Calculated properties

the gas-phase reaction TiCl3(NHMe) → TiHCl3 + HN=CH2 was studied in PBE0-D3(BJ) (remark: not checked against measurements), where its ΔrH(298 K) equals 251.0 kJ mol⁻¹ and its molar reaction entropy Δ_rS_m at 298 K and 1 bar equals 152 J/(mol K).

Within ωB97M-V//PBE0-D3(BJ) in PySCF, the gas-phase reaction SiH3CH3 → CH3 + SiH3 (remark: not checked against measurements) is found to have a heat of reaction, ΔH, at 298 K of 377.2 kJ mol⁻¹.

the gas-phase reaction Si2H6 + NH3 → SiH2(SiH3)(NH2) + H2 was studied in ωB97M-V//PBE0-D3(BJ), where its ΔrH(298 K) equals -26.2 kJ mol⁻¹, its Gibbs free energy of reaction at 298 K and 1 bar equals -25 kJ mol⁻¹, its Gibbs free energy of reaction at 500 K and 1 bar equals -24 kJ mol⁻¹ and its Gibbs free energy of reaction at 700 K and 1 bar equals -25 kJ mol⁻¹.

Within PBE0-D3(BJ), the gas-phase reaction Si(OH)(OtBu)3 + H2O → Si(OH)2(OtBu)2 + tBuOH (remark: not checked against measurements) is found to have a ΔrH(298 K) of 5.4 kJ mol⁻¹ and a molar reaction entropy Δ_rS_m at 298 K and 1 bar of 35 J/(mol K).

GeCl₂ + SiH₃ → GeCl + SiH₃Cl (abstraction, gas phase) was studied in PW6B95-D3(BJ)//ωB97X-D3(BJ), where its reaction enthalpy ΔH_r (298 K) equals -44.7 kJ mol⁻¹.

Within r2SCAN-D4//PBE0-D3(BJ), the gas-phase reaction Ge2H6 → GeH2 + GeH4 (remark: not checked against measurements) is found to have a ΔrH(298 K) of 193.3 kJ mol⁻¹.

Within ωB97M-V//PBE0-D3(BJ), the gas-phase reaction ZrI4 + NH3 → ZrI3(NH2) + HI (remark: not checked against measurements) is found to have a ΔrH(298 K) of 58.2 kJ mol⁻¹, a Gibbs free energy of reaction at 298 K and 1 bar of 45 kJ mol⁻¹, a Gibbs free energy of reaction at 500 K and 1 bar of 34 kJ mol⁻¹ and a Gibbs free energy of reaction at 700 K and 1 bar of 23 kJ mol⁻¹.

Within PBE0-D3(BJ)//ωB97X-D3(BJ), the gas-phase ligand-exchange reaction ReCl₅ + Si₂H₆ → ReHCl₄ + SiH₃SiH₂Cl (remark: not checked against measurements; strong spin-orbit coupling is left out) is found to have a reaction enthalpy ΔH_r (298 K) of -22.6 kJ mol⁻¹.